We ran r2SCAN+rVV10 on LiMgAs (F-43m) and found that its net moment is 0.00 μB/atom. We ran r2SCAN meta-GGA on PrPtSi (I41md) and found that its bulk modulus is 121 GPa. When ternary skutterudite Ge3Ir2S3 (R-3) is calculated with r2SCAN meta-GGA, the volume is 18.1 Å³/atom. When K2SiTe5 (I4/mcm) is calculated with r2SCAN meta-GGA, the bulk modulus is 19 GPa. We ran r2SCAN meta-GGA on La3BeSi3 (Imm2) (remark: the magnetic order is undecided) and found that its largest atomic moment is 0.22 μB, its magnetisation is 0.00 T, its size of the spin polarisation at Fermi level is 0.00 % and its lead of parallel spins over the best other order is -4 meV per magnetic atom. When a (100)-oriented surface of half-Heusler titanium cobalt antimonide (no spin) is calculated with r2SCAN meta-GGA, the surface energy is 2.14 J/m2. We ran HSE06 hybrid DFT on Ba2InSbTe5 (Pnma) and found that its calculated band gap is 1.24 eV. We ran r2SCAN meta-GGA on the (011) surface of ScMg3Au2 (Pmc21) and found that its surface energy is 1.07 J/m2. When Hg3CdTe4 (P-43m) is calculated with r2SCAN meta-GGA, the net moment is 0.00 μB/atom. We ran r2SCAN meta-GGA on Cu3PSe2S2 (Cmm2) (no spin) and found that its energy of formation is -0.10 eV/atom. When neutral v(Cd) in tricadmium silicate (Cd3SiO5) (P4/nmm) is calculated with r2SCAN meta-GGA, the change of the net moment by a vacancy is 2 μB. When AgV2O6 (P-1) is calculated with HSE06 hybrid DFT, the calculated least direct gap is 2.56 eV, the density is 4.03 g/cm³ and the energy above competing phases is 53 meV/atom. When neutral v(In) in In3Te2Se2 (C2/m) is calculated with r2SCAN+rVV10, the change of the net moment by a vacancy is 0.00 μB. We ran r2SCAN meta-GGA on a (110)-oriented surface of Zn2TeSe (I-42d) and found that its surface energy is 0.35 J/m2. We ran HSE06 hybrid DFT on orthorhombic zinc tin nitride (Pna2_1) and found that its volume is 13.4 Å³/atom. We ran HSE06 hybrid DFT on MgCd2ZnSe4 (I-4) and found that its calculated least direct gap is 2.18 eV. When a (101)-oriented surface of CaCuSn3 (I4mm) is calculated with r2SCAN meta-GGA, the surface energy is 0.49 J/m2. When HfNbGe (Pnma) is calculated with r2SCAN meta-GGA, the volume is 18.2 Å³/atom. When Sr24Hf5SiO36 (P-3) is calculated with r2SCAN meta-GGA, the net moment is 0.00 μB/atom. We ran r2SCAN meta-GGA on the (105) surface of Mn3Si4 (I4/mmm) and found that its surface energy is 1.43 J/m2. When Zr4CN3 (R-3m) is calculated with GGA-PBEsol, the mean surface energy of the equilibrium shape is 1.669 J/m², the share of the equilibrium shape on its main form of face is 99 %, the flatness of the equilibrium shape is 1, the elongation of the equilibrium shape is 1, the sphericity of the equilibrium shape is 0.81 and the formation energy of a 5 nm particle is -1.513 eV per atom. We ran r2SCAN meta-GGA on a (01-15)-oriented surface of Ba4SrZr5O15 (R-3m) and found that its surface energy is 1.16 J/m2. We ran r2SCAN+U on CdV2O4 (I4_1/a) and found that its calculated least direct gap is 1.43 eV. When ε-Cu15Si4 is calculated with r2SCAN meta-GGA, the density is 7.97 g/cm³, the energy above competing phases is 2 meV/atom, the cohesive energy is 4.14 eV/atom and the states at Fermi level is 0.20 per eV per atom. As measured, Cu15Si4 (I-43d) has a density of 7.78 g/cm³ (cubic). We ran r2SCAN meta-GGA on CaNiSi (P4/nmm) and found that its volume is 18.4 Å³/atom. We ran r2SCAN meta-GGA on a (100)-oriented surface of SrAg2Ga (Pnma) and found that its work function is 2.43 eV. We ran r2SCANh on Mg32SnSi15 (Im-3m) and found that its volume is 21.4 Å³/atom. We ran r2SCAN+rVV10 on the (01-15) surface of Hf4CN3 (R-3m) and found that its work function is 3.19 eV. When YAsTe (Pnma) is calculated with r2SCAN+rVV10, the volume is 25.1 Å³/atom. We ran r2SCAN meta-GGA on the (100) surface of AlSb (F-43m) and found that its surface energy is 0.88 J/m2. We ran r2SCAN meta-GGA on Sr12Si12CO36 (P1) (no spin) and found that its density is 3.60 g/cm³ and its cohesive energy is 6.20 eV/atom. We ran r2SCAN+U on pyrochlore Y2V2O7 and found that its largest atomic moment is 0.85 μB, its magnetisation is 0.19 T and its lead of parallel spins over the best other order is 6 meV per magnetic atom.